Calculated properties

[DFT (r2SCAN)] InTi2 (space group P6_3/mmc, No. 194): DOS within ~0.4 eV of EF = 1.137 states/eV per atom
[r2SCAN+D3(BJ)] W3NbS3Se5 (space group Cm, No. 8), neutral missing W atom (site 1 of 3), cell size N_atoms = 24 (remark: doubtful: the cell, or its vacuum, may be too small for this result): DOS within ~0.4 eV of EF = 0.374 states/eV per atom